Calculated properties

Task: estimate the r²SCAN+rVV10 result for gamma-Zr(H<sub>2</sub>PO<sub>4</sub>)(PO<sub>4</sub>)·2H<sub>2</sub>O.
Answer: band gap pressure coefficient 63.1 meV/GPa, theoretical volume deformation potential of the band gap a<sub>V</sub> -1.54 eV, theoretical hydrostatic deformation potential of the lowest direct gap (dE/d ln V) -1.63 eV and K 24.4 GPa

Q: What does DFT-r2SCAN give for Ag<sub>2</sub>Ca<sub>3</sub>Ge (space group #164)?
A: The mean Bader charge on calcium atoms is 1.35 e, the mean Bader charge on silver atoms is -1.12 e and the mean Bader charge on germanium atoms is -1.79 e.

Q: What does DFT-r2SCAN give for Sc12Ni6Si (space group Im-3)?
A: The volume per atom is 18.7 Å^3/atom.

Task: estimate the DFT-r2SCAN result for IrMoNi (space group #44).
Answer: mean Bader charge on molybdenum atoms 0.88 e, mean Bader charge on nickel atoms -0.08 e and mean Bader charge on iridium atoms -0.80 e

Q: What does DFT-r2SCAN give for Ga<sub>2</sub>HfRh (space group #63)?
A: The mean Bader charge on hafnium atoms is 1.64 e, the mean Bader charge on rhodium atoms is -1.36 e and the mean Bader charge on gallium atoms is -0.14 e.

Task: estimate the r²SCAN+U+rVV10 result for F<sub>6</sub>MgMo (space group #12).
Answer: effective mass of electrons 34.00 m0

Task: estimate the DFT-r2SCAN result for Y6MnGe2S14 (space group P3).
Answer: m<sub>e</sub>* (DOS) 6.4 m0, electron effective density of states (Nc) at 300 K 4.1e+20 cm⁻³, ΔE to next CB (same spin) 0.04 eV, m<sub>h</sub> 24 m0, hole density-of-states effective mass 15 m0 and effective density of states in the valence band at 300 K 1.5e+21 cm⁻³

Task: estimate the DFT-r2SCAN result for Ir<sub>2</sub>Mg<sub>3</sub>Y<sub>4</sub> (space group #10).
Answer: Y 4d PDOS at E<sub>F</sub> (states/eV/Y atom) 0.97 and Ir 5d PDOS at E<sub>F</sub> (states/eV/Ir atom) 0.30

Task: estimate the r²SCAN+rVV10 shifted to the HSE06 gap result for H<sub>8</sub>MnN<sub>4</sub>S<sub>4</sub>Sb<sub>2</sub> (space group #15).
Answer: n<sub>∞</sub> 2.35, ε<sub>inf</sub> 5.51, real refractive index (589 nm) 2.52, zero-frequency electronic birefringence Δn(0) 0.253, double refraction for 589 nm light 0.343 and photon energy at which the direct absorption coefficient reaches 1 μm⁻¹ 2.51 eV

Task: estimate the DFT-r2SCAN result for marcasite-type FeSe<sub>2</sub>.
Answer: effective mass of electrons 1.60 m0

Q: What does DFT-r2SCAN give for La<sub>3</sub>Ni<sub>7</sub>Si<sub>4</sub> (space group #12)?
A: The per-atom electron population of the occupied La(5d) states is 2.3, the E<sub>F</sub>-referenced center of mass of the occupied La 5d partial DOS is -2.73 eV, the per-atom electron population of the occupied La(4f) states is 0.2, the E<sub>F</sub>-referenced center of mass of the occupied La 4f partial DOS is -1.81 eV, the per-atom electron population of the occupied Ni(3d) states is 8.9 and the E<sub>F</sub>-referenced center of mass of the occupied Ni 3d partial DOS is -2.07 eV.

Q: What does DFT-HSE06 give for PtTa<sub>2</sub>Te<sub>6</sub> (space group #12)?
A: The theoretical fundamental gap including spin–orbit effects is 0.00 eV.

Task: estimate the DFT-HSE06 result for CrN<sub>2</sub>W (space group #38).
Answer: effective mass of electrons 0.08 m0

Q: What does DFT-r2SCAN give for CuLa<sub>2</sub>Ru (space group #225)?
A: The interband imaginary permittivity ε″ at 0.5 eV is 15, the interband imaginary permittivity ε″ at 0.75 eV is 33, the interband imaginary permittivity ε″ at 1 eV is 51, the interband imaginary permittivity ε″ at 1.25 eV is 24, the interband imaginary permittivity ε″ at 1.5 eV is 23 and the interband imaginary permittivity ε″ at 2 eV is 24.

Task: estimate the DFT-r2SCAN result for AuMgZn<sub>4</sub> (space group #63).
Answer: Au 5d PDOS at E<sub>F</sub> (states/eV/Au atom) 0.047 and Zn 3d PDOS at E<sub>F</sub> (states/eV/Zn atom) 0.006

Q: What does DFT-r2SCAN give for Au<sub>3</sub>Ba<sub>5</sub>Ca (space group #10)?
A: The theoretical fundamental gap including spin–orbit effects is 0.00 eV.